First-principles data

compound & symmetry & theory & ΔHf [eV/atom] \\
\hline
ReMoB2 & Amm2 & hybrid DFT (HSE06) & -0.34 \\